Computed values

Formula  Symmetry  Case  Theory  Remark  Result  experiment
Tl2As2HfS6  P-3  -  PBE  -  hole effective mass (harmonic mean over directions) 0.580 m0; isotropic shear modulus μ (Hill approximation) 13.59 GPa; aggregate Young's modulus Y (VRH) 34.92 GPa; C11 67.87 GPa; C12 27.95 GPa  -
disilicon dinitride oxide  Imm2  -  PBEsol  doubtful  hole effective mass (harmonic mean over directions) 2.266 m0  -
magnesium zinc oxide MgZn2O3  Cmc2_1  biaxial ε∥ = -1.5%, (001) plane  PBE  doubtful  hole effective mass (harmonic mean over directions) 0.762 m0  -
calcium bismuth niobium oxide Ca2BiNbO6  I4/m  -  mBJ  -  hole effective mass (harmonic mean over directions) 0.463 m0  -
ruthenium(VIII) oxide  C2/c  at 4 GPa  r²SCAN+D3(BJ)  -  hole effective mass (harmonic mean over directions) 1.705 m0  -
Sn2GeSi3N8  Pm  -  r2SCAN  doubtful  hole effective mass (harmonic mean over directions) 2.287 m0  -
barium lead zirconium oxide BaPbZr2O6  Pmm2  -  PBEsol+U  doubtful  hole effective mass (harmonic mean over directions) 1.692 m0  -
copper(I) oxide  Pn-3m  shear strain of +4.5% between the [001] and [110] directions  LDA  -  hole effective mass (harmonic mean over directions) 0.449 m0  unstrained Cu2O (Pn-3m): hole mass = 0.58 m_e (cyclotron resonance)